DFT results

ordered LiCl0.5Br0.5 (space group P4/mmm)
functional: PBE+D3(BJ)
volume: 17.8 Å³ per atom